formula, space group, method, remark, surface energy per unit area [J m⁻²]
SbO2 (110), P-1, r²SCAN, may be polar, 0.60